DFT results

Within transition-state theory on optB88-vdW//r²SCAN+rVV10, tricarbonyl(trimethylenemethane)ruthenium adsorbed on a full inhibitor layer of butylamine (bound by BuNH2 → C4H10N* + ½ H2; 5.6 per nm²), less one molecule per cell, on pristine (100) surface of TiN (1.78 nm² surface unit cell) (remark: not checked against measurements; its electronic state is in doubt; with estimated vibrations) is found to have an E_a(molecular desorption, 250 °C) in the Arrhenius rate law of 0.81 eV, a lg(k_des/s⁻¹), molecular desorption, T = 150 °C of 7.9, a lg(k_des/s⁻¹), molecular desorption, T = 250 °C of 9.7 and a lg(k_des/s⁻¹), molecular desorption, T = 350 °C of 11.0. the gas-phase reaction Pt(MeCp)(CH3)3 → Pt(CH3)2 + cyclo[C(CH3)CH(CH3)CHCHCH] was studied in r²SCAN-D4//PBE0-D3(BJ) (remark: the same calculation in ωB97M-V missed its lab check on main-group barriers), where its activation enthalpy at 298 K (one step) equals 191.0 kJ mol⁻¹. ZrO2, polar orthorhombic phase (Pca21) (pinned to the (001) surface mesh of the polar phase at +1% biaxial strain, own lowest-energy film orientation) was studied in r²SCAN (remark: not checked against measurements), where its theoretical bandgap energy equals 4.37 eV. wurtzite AlN with Ca on 16.7% of the cation sites and Zr on 16.7% of the cation sites ((0001) film at +3% biaxial strain, one quasi-random Al32Ca8Zr8N48 cell) was studied in r²SCAN+rVV10, where its Bader charge of Al (average) equals 2.48 e, its Bader charge of Ca (average) equals 1.44 e, its Bader charge of Zr (average) equals 2.28 e and its Bader charge of N (average) equals -2.27 e. An O atom (bonded to 4 In; 3.93 Å from the defect) at an O vacancy holding one H (charge +1; as H on metal; the missing O was bonded to 3 In; nearest metals In at 2.0 Å, In at 2.1 Å, In at 2.2 Å, In at 3.2 Å and Ga at 3.6 Å) in amorphous indium gallium zinc oxide with an atomic ratio of In:Ga:Zn = 3:1:1 was studied in HSE06 on r²SCAN geometries (remark: such values missed their lab check; a learned potential made the glass), where its ¹⁷O QCC (C_Q) equals 2.67 MHz. An O atom (neighbours Ga at 1.85 Å (which has 4 O), Ga at 1.86 Å (3 O), Zn at 1.98 Å (4 O); 2.42 Å from the defect) at an O vacancy (charge +1; the missing O was bonded to 2 Ga and 2 Zn; nearest metals Ga at 1.6 Å, Zn at 1.9 Å, Zn at 2.4 Å, Ga at 2.4 Å and Zn at 3.5 Å) in InGaZnO4 with an amorphous structure was studied in r²SCAN (remark: a learned potential made the glass; this form is never the stable one in HSE06), where its atomic s spin population ρ_s in the PAW sphere equals 0.005 electrons and its p spin population ρ_p inside the atom's PAW sphere equals 0.052 electrons. An O atom (bonded to 3 Hf at 2.13 to 2.18 Å and 1 La at 3.04 Å; bonded to the added La; 4.8 Å into the amorphous HfO2 from the electrode's outer plane) at La on Hf's site (2.9 Å into the amorphous HfO2 from the electrode's outer plane) in a stack of TiN(001)/a-HfO2/TiN(001) (+5.2 O/nm²) was studied in r²SCAN (remark: one small model of the interface; the stack has a lower, rebuilt form; includes a wider rearrangement of the stack; atoms move off their sites), where its ground-state QTAIM charge of O equals -1.39 e and its number of electrons gained by the core-ionized atom in bands within ~1 eV of E_F equals 0.00. Within detailed balance with unit sticking on r²SCAN+rVV10//rev-vdW-DF2, surface-bound CH3 on PtSi (011) in the b < a < c axis setting, Si-terminated (remark: the same calculation in rev-vdW-DF2 missed its lab check on binding energies) is found to have a log10(k_des/s⁻¹) at 200 °C of -15.2, a log10(k_des/s⁻¹) at 300 °C of -9.8 and a log10(k_des/s⁻¹) at 400 °C of -6.0.